Simulation summary

At the DFT (r2SCAN) level, interstitial Zn (Znᵢ) diffusion in Ta₂N (ditantalum nitride) in P-31m shows a zinc Bader net charge in the minimum-energy state of -1.19 e, a magnetic moment of the zinc atom in the minimum-energy configuration of 0 μ_B, a ΔV_rel (ground state) of 16.9 Å3, a d_min(Zn-Ta) in the lowest-energy configuration of 2.35 Å and a d_min(Zn-N) in the lowest-energy configuration of 2.65 Å.

According to DFT (LDA), P21/c Hf₀.₅Zr₀.₅O₂ with 3.12% of the cations replaced by Sc and 3.12% by P (0 GPa, Hf₁₅Zr₁₅ScPO₆₄ quasirandom supercell, single configuration) (remark: not checked against measurements) has an energy relative to the polar orthorhombic Pca2_1 phase of -34.3 meV per formula unit.